We ran r2SCAN on an aluminum interstitial defect (Alᵢ) in ZnZr₈N₄ [I4/m] and found that its change of the cell's net moment with one Al atom added is 0.00 μB.